DFT results

Within ωB97X-D3(BJ), gaseous ZnH(NEt2)⁻ (doublet, anion of: (diethylamido)hydridozinc) (remark: the ion is at best metastable) is found to have an E_ZPE of 3.863 eV.

gaseous PHCl2 (name: dichlorophosphine) was studied in ωB97X-D3(BJ), where its E_ZPE equals 0.342 eV.